Computed values

When gaseous GeMe2I2 (name: diiododimethylgermane) is calculated with ωB97X-D3(BJ), the stockholder (Hirshfeld) charge on Ge is 0.33 e, the Hirshfeld partial charge on each Me ligand is -0.05 e and the Hirshfeld partial charge on each iodine atom is -0.12 e.

When gaseous GeMe2⁺ (doublet, cation of: dimethylgermanium) is calculated with ωB97X-D3(BJ), the stockholder (Hirshfeld) charge on Ge is 0.73 e, the Hirshfeld partial charge on each Me ligand is 0.13 e, the Hirshfeld spin population on the Ge atom is 0.68 and the Hirshfeld spin population ρ_spin of each coordinated methyl group is 0.16.

When gaseous GeMeBr⁺ (doublet, cation of: bromo(methyl)germanium) is calculated with ωB97X-D3(BJ), the stockholder (Hirshfeld) charge on Ge is 0.68 e, the Hirshfeld charge of the methyl ligand is 0.19 e, the stockholder (Hirshfeld) charge on Br is 0.13 e, the Hirshfeld spin population on the Ge atom is 0.58, the Hirshfeld spin population on the methyl ligand is 0.25 and the Hirshfeld spin population on the Br atom is 0.17.

We ran ωB97X-D3(BJ) on gaseous GeCl3(OSiMe3) (name: trichloro(trimethylsiloxy)germane) and found that its stockholder (Hirshfeld) charge on Ge is 0.50 e, its Hirshfeld partial charge on each chlorine atom is -0.11 e and its Hirshfeld charge on the trimethylsiloxo ligand is -0.15 e.

When gaseous GeH2(NCMe) (name: (acetonitrile)dihydridogermanium) is calculated with ωB97X-D3(BJ), the stockholder (Hirshfeld) charge on Ge is 0.00 e, the partial charge (Hirshfeld) per terminal H on the central Ge is -0.12 e and the Hirshfeld charge on the acetonitrile ligand is 0.24 e.

We ran ωB97X-D3(BJ) on gaseous GeCl3(NHtBu) (name: (tert-butylamino)trichlorogermane) and found that its stockholder (Hirshfeld) charge on Ge is 0.45 e, its Hirshfeld partial charge on each chlorine atom is -0.14 e and its Hirshfeld charge on the tert-butylamido ligand is -0.05 e.

When gaseous GeMe3I⁻ (doublet, in loosely held pieces, anion of: iodotrimethylgermane) is calculated with ωB97X-D3(BJ), the stockholder (Hirshfeld) charge on Ge is 0.23 e, the stockholder (Hirshfeld) charge on I is -0.79 e, the Hirshfeld spin population on the Ge atom is 0.71 and the Hirshfeld spin population on the I atom is 0.00.

We ran ωB97X-D3(BJ) on gaseous GeHMe⁻ (doublet, anion of: hydrido(methyl)germanium) and found that its stockholder (Hirshfeld) charge on Ge is -0.49 e, its q_Hirshfeld(terminal H on central Ge) is -0.18 e, its Hirshfeld charge of the methyl ligand is -0.33 e, its Hirshfeld spin population on the Ge atom is 0.88, its Hirshfeld atomic spin population of the lone hydrogen atom on the central germanium is 0.03 and its Hirshfeld spin population on the methyl ligand is 0.09.

We ran ωB97X-D3(BJ) on gaseous GeMe2(OMe)2⁺ (doublet, cation of: dimethoxydimethylgermane) and found that its stockholder (Hirshfeld) charge on Ge is 0.60 e, its Hirshfeld partial charge on each Me ligand is 0.06 e, its lowest Hirshfeld charge on a single methoxo ligand is -0.09 e, its maximum methoxo ligand charge (Hirshfeld) is 0.36 e, its Hirshfeld spin population on the Ge atom is 0.01 and its Hirshfeld spin population ρ_spin of each coordinated methyl group is 0.01.

We ran ωB97X-D3(BJ) on gaseous GeH2F⁺ (singlet, cation of: fluorogermyl radical) and found that its stockholder (Hirshfeld) charge on Ge is 0.97 e, its Hirshfeld partial charge on each hydrogen atom is 0.07 e and its stockholder (Hirshfeld) charge on F is -0.12 e.

We ran ωB97X-D3(BJ) on gaseous Ge(NMe2)3⁺ (singlet, cation of: tris(dimethylamido)germanium) and found that its stockholder (Hirshfeld) charge on Ge is 0.67 e and its Hirshfeld partial charge on each N(CH3)2 ligand is 0.11 e.

When gaseous GeCl(NMe2) (name: chloro(dimethylamido)germanium) is calculated with ωB97X-D3(BJ), the stockholder (Hirshfeld) charge on Ge is 0.30 e, the stockholder (Hirshfeld) charge on Cl is -0.22 e and the Hirshfeld partial charge of the N(CH3)2 ligand is -0.08 e.

We ran ωB97X-D3(BJ) on gaseous GeEtCl3 (name: trichloro(ethyl)germane) and found that its stockholder (Hirshfeld) charge on Ge is 0.42 e, its net Hirshfeld charge on the Et ligand is -0.01 e and its Hirshfeld partial charge on each chlorine atom is -0.14 e.

We ran ωB97X-D3(BJ) on gaseous GeEt2⁻ (doublet, anion of: diethylgermanium) and found that its stockholder (Hirshfeld) charge on Ge is -0.33 e, its Hirshfeld charge q(Et) of each ethyl ligand is -0.33 e, its Hirshfeld spin population on the Ge atom is 0.81 and its Hirshfeld spin population on each ethyl ligand is 0.09.

When gaseous GeBr3I⁻ (doublet, anion of: tribromoiodogermane) is calculated with ωB97X-D3(BJ), the stockholder (Hirshfeld) charge on Ge is 0.17 e, the min. signed Hirshfeld charge on one Br atom is -0.31 e, the most positive bromine Hirshfeld atomic charge is -0.26 e, the stockholder (Hirshfeld) charge on I is -0.34 e, the Hirshfeld spin population on the Ge atom is 0.26 and the minimum Hirshfeld spin population on any Br atom is 0.09.

When gaseous GeHF3 (name: trifluorogermane) is calculated with ωB97X-D3(BJ), the stockholder (Hirshfeld) charge on Ge is 0.66 e, the stockholder (Hirshfeld) charge on H is 0.00 e and the Hirshfeld partial charge on each fluorine atom is -0.22 e.